Computed values

| Compound | Case | Method | Remark | Result |
|---|---|---|---|---|
| initially bare α-quartz SiO2(0001), closed by siloxane bridges, after replacing 3.5 O per nm² by 2 Cl each | reaction O(surface) + Cl2(g) → 2 Cl(surface) + 1/2 O2(g), 1.44 nm² cell | RPBE//r2SCAN+rVV10 | not checked against measurements; a rebuilt layer, which a real surface needn't reach | mean ΔE<sub>rxn</sub> from zero up to this coverage 0.64 eV |
| silicon (100)-(2×1) with a single hydrogen on each dimer atom, after 3.4 H per nm² are replaced by fluorine | reaction H(surface) + 1/2 F2(g) → F(surface) + 1/2 H2(g), 1.18 nm² cell | RPBE//r2SCAN+rVV10 | r2SCAN+rVV10 missed its lab check on metals | mean ΔE<sub>rxn</sub> from zero up to this coverage -3.54 eV |
| initially bare Cu(110), after adsorbing 16.7 F per nm² | reaction 1/2 F2(g) → F(surface), 0.72 nm² cell | r2SCAN+rVV10 | this method missed its lab check; a rebuilt layer, which a real surface needn't reach | mean ΔE<sub>rxn</sub> from zero up to this coverage -3.03 eV; coverage-averaged reaction energy, 11.2 nm⁻² → this coverage -2.80 eV |
| initially clean monoclinic ZrO<sub>2</sub>(-111) with 0.8 × 10¹⁴ O atoms per cm² replaced, each by 2 Br atoms | reaction O(surface) + 2 HBr(g) → 2 Br(surface) + H2O(g), 1.33 nm² cell | RPBE//r2SCAN+rVV10 | not checked against measurements | mean ΔE<sub>rxn</sub> from zero up to this coverage -1.37 eV |
| Al(111) + 4.8 N/nm² (adsorbed on the bare surface) | reaction N(g) → N(surface), 0.83 nm² cell | rev-vdW-DF2//r2SCAN+rVV10 | r2SCAN+rVV10 missed its lab check; a rebuilt layer, which a real surface needn't reach | mean ΔE<sub>rxn</sub> from zero up to this coverage -6.75 eV |
| initially clean AlN(10-10) after adsorption of 8.6 F atoms per nm² | reaction F(g) → F(surface), 0.93 nm² cell | HSE06//r2SCAN+rVV10 | not checked against measurements; a rebuilt layer, which a real surface needn't reach | mean ΔE<sub>rxn</sub> from zero up to this coverage -4.94 eV |
| rearranged clean β-Si<sub>3</sub>N<sub>4</sub>(0001) following N → 3 F substitution at 1.3 sites/nm² | reaction N(surface) + 3 HF(g) → 3 F(surface) + NH3(g), 1.50 nm² cell | RPBE//r2SCAN+rVV10 | not checked against measurements; a rebuilt layer, which a real surface needn't reach; its edge-sharing tetrahedra may be unusually reactive | mean ΔE<sub>rxn</sub> from zero up to this coverage -7.70 eV; coverage-averaged reaction energy, 0.7 nm⁻² → this coverage -8.37 eV |
| initially bare Si0.5Ge0.5(100), with buckled dimers (p(2×2)), after adsorbing 6.5 HF per nm² | reaction HF(g) → HF(surface, split or whole), 1.23 nm² cell | RPA@PBEsol//r2SCAN+rVV10 | r2SCAN+rVV10 missed its lab check on metals; a rebuilt layer, which a real surface needn't reach; one random arrangement of the alloy | mean ΔE<sub>rxn</sub> from zero up to this coverage -1.97 eV |
| initially bare Pt(111), after adsorbing 5.0 I per nm² | reaction HI(g) → I(surface) + 1/2 H2(g), 0.80 nm² cell | RPBE//r2SCAN+rVV10 | r2SCAN+rVV10 missed its lab check; r2SCAN+rVV10's magnetism here may be an artefact | mean ΔE<sub>rxn</sub> from zero up to this coverage -0.90 eV |
| fluorinated α-Al2O3(0001), with 15.3 bridging F per nm², after replacing 2.9 O per nm² by 2 F each | reaction O(surface) + 2 HF(g) → 2 F(surface) + H2O(g), 1.37 nm² cell | rev-vdW-DF2//r2SCAN+rVV10 | not checked against measurements; a rebuilt layer, which a real surface needn't reach | mean ΔE<sub>rxn</sub> from zero up to this coverage -0.49 eV; coverage-averaged reaction energy, 2.2 nm⁻² → this coverage -0.30 eV |
| clean amorphous HfO<sub>2</sub> surface after O-to-S exchange at 0.8 sites per nm² | reaction O(surface) + 1/2 S2(g) → S(surface) + 1/2 O2(g), 1.20 nm² cell | RPBE//r2SCAN+rVV10 | not checked against measurements; one patch of a glass that a learned potential made | mean ΔE<sub>rxn</sub> from zero up to this coverage 1.38 eV |
| pristine rutile TiO<sub>2</sub>(110) after substitution of 2 F for each of 2.6 O/nm² | reaction O(surface) + F2(g) → 2 F(surface) + 1/2 O2(g), 1.15 nm² cell | RPBE//r2SCAN+rVV10 | not checked against measurements; sensitive to the slab's thickness | mean ΔE<sub>rxn</sub> from zero up to this coverage -4.32 eV |
| HCl-adsorbed bixbyite In<sub>2</sub>O<sub>3</sub>(111) (6.8 HCl/nm², initially bare) | reaction HCl(g) → HCl(surface, split or whole), 1.78 nm² cell | rev-vdW-DF2//r2SCAN+rVV10 | not checked against measurements; a rebuilt layer, which a real surface needn't reach | mean ΔE<sub>rxn</sub> from zero up to this coverage -1.42 eV; coverage-averaged reaction energy, 5.1 nm⁻² → this coverage -1.02 eV |
| Mo(110) + 4.8 N/nm² (adsorbed on the bare surface) | reaction N(g) → N(surface), 0.84 nm² cell | r2SCAN+rVV10 | this method missed its lab check | mean ΔE<sub>rxn</sub> from zero up to this coverage -6.82 eV |
| OH-terminated 4H-SiC(0001) (one OH per surface Si) with 3.1 OH/nm² replaced by Cl | reaction OH(surface) + HCl(g) → Cl(surface) + H2O(g), 0.98 nm² cell | HSE06//r2SCAN+rVV10 | r2SCAN+rVV10 missed its lab check on metals; on the hexagonally stacked one of this polytype's two terraces; the starting surface has a lower form | mean ΔE<sub>rxn</sub> from zero up to this coverage 0.46 eV; coverage-averaged reaction energy, 1.0 nm⁻² → this coverage 0.47 eV |
| Ir(111) + 5.2 Br/nm² (adsorbed on the bare surface) | reaction 1/2 Br2(g) → Br(surface), 0.76 nm² cell | r2SCAN+rVV10 | this method missed its lab check | mean ΔE<sub>rxn</sub> from zero up to this coverage -1.99 eV; coverage-averaged reaction energy, 3.9 nm⁻² → this coverage -1.89 eV |
| initially bare amorphous InGaZnO4, after adsorbing 5.2 H per nm² | reaction 1/2 H2(g) → H(surface), 1.16 nm² cell | HSE06//r2SCAN+rVV10 | not checked against measurements; a rebuilt layer, which a real surface needn't reach; one patch of a glass that a learned potential made | mean ΔE<sub>rxn</sub> from zero up to this coverage -0.58 eV; coverage-averaged reaction energy, 3.4 nm⁻² → this coverage -0.08 eV |
| Ni(111) + 14.4 S/nm² (adsorbed on the bare surface) | reaction H2S(g) → S(surface) + H2(g), 0.62 nm² cell | r2SCAN+rVV10 | this method missed its lab check; a rebuilt layer, which a real surface needn't reach | mean ΔE<sub>rxn</sub> from zero up to this coverage -1.18 eV |
| previously adsorbate-free (110) face of InP loaded with 8.2 HCl per square nanometer | reaction HCl(g) → HCl(surface, split or whole), 1.47 nm² cell | HSE06//r2SCAN+rVV10 | r2SCAN+rVV10 missed its lab check on metals; a rebuilt layer, which a real surface needn't reach | mean ΔE<sub>rxn</sub> from zero up to this coverage -0.88 eV; coverage-averaged reaction energy, 6.1 nm⁻² → this coverage -0.32 eV |
| initially bare CoSi2(111), ending in a Si-Co-Si trilayer, after adsorbing 0.9 F per nm² | reaction F(g) → F(surface), 1.10 nm² cell | r2SCAN+rVV10 | not checked against measurements | mean ΔE<sub>rxn</sub> from zero up to this coverage -4.95 eV |
| originally adsorbate-free Ge(100) with buckled dimer rows in p(2×2) order, with 7.8 F nm⁻² added by adsorption | reaction HF(g) → F(surface) + 1/2 H2(g), 1.28 nm² cell | r2SCAN+rVV10 | this method missed its lab check on metals; a rebuilt layer, which a real surface needn't reach | mean ΔE<sub>rxn</sub> from zero up to this coverage -0.88 eV |
| initially bare TiN(100), after adsorbing 8.4 O per nm² | reaction H2O(g) → O(surface) + H2(g), 0.71 nm² cell | rev-vdW-DF2//r2SCAN+rVV10 | not checked against measurements; a rebuilt layer, which a real surface needn't reach; the slab may be too thin | mean ΔE<sub>rxn</sub> from zero up to this coverage -0.71 eV |
| W(110) + 14.2 F/nm² (adsorbed on the bare surface) | reaction F(g) → F(surface), 0.85 nm² cell | rev-vdW-DF2//r2SCAN+rVV10 | r2SCAN+rVV10 missed its lab check | mean ΔE<sub>rxn</sub> from zero up to this coverage -5.03 eV |
| Ag(100) + 6.0 Br/nm² (adsorbed on the bare surface) | reaction HBr(g) → Br(surface) + 1/2 H2(g), 1.33 nm² cell | r2SCAN+rVV10 | this method missed its lab check | mean ΔE<sub>rxn</sub> from zero up to this coverage -1.52 eV |